DFT results

KSrGeNbO6 (F-43m, no. 216); r2SCAN meta-GGA; compression modulus: 195 GPa
La3NiInS7 (P63, no. 173); r2SCAN meta-GGA; computed bandgap energy: 0.84 eV
Cu3GeO5 (P2/c, no. 13); r2SCAN meta-GGA; computed bandgap energy: 1.03 eV
SrC2 (R-3m, no. 166); HSE06 hybrid DFT; computed Eg (direct): 0.35 eV
Sn2TaO6 (P-31c, no. 163); r2SCAN+rVV10; V/N: 12.5 A^3/atom
Mg2NiRh5B2 (P4/mbm, no. 127), (100)-oriented surface; r2SCAN meta-GGA; specific surface energy: 2.14 J/m²
Hf2NbFe (Imm2, no. 44); r2SCAN meta-GGA; E_form: -0.04 eV atom⁻¹
AgZnInSe3 (Cm, no. 8); HSE06 hybrid DFT; computed Eg (direct): 0.95 eV
MgOs2Zn5 (Amm2, no. 38); r2SCAN meta-GGA; density: 10.86 g/cm^3; E_compound − E_competing phases: 201 meV/atom; E_coh: 3.07 eV atom⁻¹; N(EF): 0.40 per eV per atom
W4Tc (I4/m, no. 87), (321)-oriented surface; r2SCAN meta-GGA; specific surface energy: 3.57 J/m²
Na3CrF4 (Pm-3m, no. 221); r2SCAN+U; maximum on-site magnetic moment: 3.97 μ_B; saturation magnetization: 0.57 T; abs(P(EF)): 95 %
SnIrO4 (I41md, no. 109); r2SCAN+rVV10; E_form: -1.40 eV atom⁻¹
Mg5Ru8Sb3 (Pm-3m, no. 221), spin-paired calculation; r2SCAN+rVV10; density: 8.89 g/cm^3; E_coh: 4.55 eV atom⁻¹; N(EF): 0.91 per eV per atom
ScGa2CrSe6 (P21/m); PET-OMat, harmonic, on a structure that the potential relaxed and DFT didn't; minimum optical mode frequency at Γ from a machine-learning force field (MLFF, imaginary modes negative): 24 cm^-1; highest zone-centre mode wavenumber from an ML force field neglecting LO/TO splitting: 286 cm^-1; phonon ω_min over cell-doubling q (ML potential, < 0 if imaginary): 22 cm^-1; most negative phonon frequency (MLIP, 0 if no imaginary modes): 0 cm^-1; phonon ω_max (MLIP): 291 cm^-1; average phonon frequency from a machine-learning interatomic potential: 156 cm^-1
PtHfIrO6 (P21/c, no. 14); r2SCAN meta-GGA; V/N: 11.0 A^3/atom
CaSc2Si2 (P21/c, no. 14); r2SCAN meta-GGA (remark: the magnetic order is undecided); maximum on-site magnetic moment: 0.12 μ_B; saturation magnetization: 0.04 T; abs(P(EF)): 28 %; FM stabilisation energy against the most favourable competing order: 3 meV per magnetic atom
Nb3Ag5 (P4/mmm, no. 123); r2SCAN meta-GGA; density: 9.68 g/cm^3; E_compound − E_competing phases: 79 meV/atom; E_coh: 4.13 eV atom⁻¹; N(EF): 0.51 per eV per atom
Fe13Sn3 (Pm-3m); r2SCAN meta-GGA; density: 8.41 g/cm^3; E_compound − E_competing phases: 66 meV/atom; E_coh: 4.34 eV atom⁻¹; N(EF): 0.49 per eV per atom
Li3In3Sn5 (R3m, no. 160); r2SCAN+rVV10; density: 5.38 g/cm^3; E_compound − E_competing phases: 11 meV/atom; E_coh: 2.95 eV atom⁻¹; N(EF): 0.04 per eV per atom
MgSO3·5H2O (P-1); r2SCAN+rVV10; compression modulus: 38 GPa
WRe (Fd-3m, no. 227); r2SCAN meta-GGA; V/N: 15.3 A^3/atom
TiVPd2Si2 (Pmn21); r2SCAN meta-GGA (remark: the magnetic order is undecided); net spin moment: 0.18 Bohr magnetons per atom
HfSn3O5 (C2/m, no. 12); r2SCAN+rVV10; E_form: -2.15 eV atom⁻¹
γ-SeO2 (Pmc21), (011) surface; r2SCAN+rVV10 (remark: may be polar); specific surface energy: 0.57 J/m²